Computed values

[DFT-r2SCAN] Cd3Zr (Pm-3m, no. 221): L* (CIELAB colour) = 70, a* value = 0.00, CIE 1976 b* coordinate = 4, C* = 4
[r2SCAN+rVV10] CrS2 (P-3m1): principal EFG component Vzz at the Cr site = -1.27 ×10²¹ V/m², quadrupole asymmetry parameter for chromium = 0.00, abs(CQ) for Cr = 4.61 MHz, highest ν_NQR(Cr) = 2.30 MHz, principal EFG component Vzz at the S site = -1.30 ×10²¹ V/m², quadrupole asymmetry parameter for sulfur = 0.00
[r2SCAN+U] MoNpSr2O6 (P2_1/c, no. 14): average QTAIM charge of Sr = 1.62 e, average QTAIM charge of Np = 2.60 e, average QTAIM charge of Mo = 2.01 e, average QTAIM charge of O = -1.31 e
[r2SCAN+U] InVF6 (P-31c): average Bader volume per In atom = 11.2 Å^3, average Bader volume per V atom = 7.7 Å^3, average Bader volume per F atom = 14.3 Å^3
[r2SCAN+U] FeCoCa2O6 (P-1, no. 2): Ca 3d projected DOS at the Fermi level (states/eV per Ca atom) = 0.001, Co 3d projected DOS at the Fermi level (states/eV per Co atom) = 0.042, Fe 3d projected DOS at the Fermi level (states/eV per Fe atom) = 0.040, O 2p projected DOS at the Fermi level (states/eV per O atom) = 0.047
[DFT-r2SCAN] BaCa2LaPd (P4/mmm): average Bader volume per Ba atom = 44.3 Å^3, average Bader volume per Ca atom = 21.8 Å^3, average Bader volume per La atom = 52.0 Å^3, average Bader volume per Pd atom = 58.0 Å^3
[r2SCAN+rVV10] ScTl2Cl5 (Cmcm, no. 63): E_f = -1.80 eV per atom
[DFT-r2SCAN] NiCo4 (Immm, no. 71): absorptive part of the interband relative permittivity at 3 eV = 18, absorptive part of the interband relative permittivity at 5 eV = 3.9
[DFT-r2SCAN] Rh5Y3Si2 (P4/mbm, no. 127): Y 4d projected DOS at the Fermi level (states/eV per Y atom) = 0.23, Rh 4d projected DOS at the Fermi level (states/eV per Rh atom) = 0.22, Si 3p projected DOS at the Fermi level (states/eV per Si atom) = 0.16
[DFT-r2SCAN] ZnAu6Y2 (P-3m1, no. 164): Y 4d electron count per atom (filled states) = 2.1, occupied Y 4d band center relative to the Fermi level = -3.10 eV, Au 5d electron count per atom (filled states) = 9.7, occupied Au 5d band center relative to the Fermi level = -4.77 eV, Zn 3d electron count per atom (filled states) = 10, occupied Zn 3d band center relative to the Fermi level = -7.62 eV
[DFT-r2SCAN] LaRhAuGa2 (P4/nmm): Au 5d electron count per atom (filled states) = 9.6, occupied Au 5d band center relative to the Fermi level = -4.96 eV, Ga 4s electron count per atom (filled states) = 1.2, occupied Ga 4s band center relative to the Fermi level = -6.63 eV, Ga 4p electron count per atom (filled states) = 2.1, occupied Ga 4p band center relative to the Fermi level = -2.88 eV
[DFT-r2SCAN] AlPtGd (Pnma, no. 62): abs(CQ) for Al = 3.81 MHz, highest ν_NQR(Al) = 1.10 MHz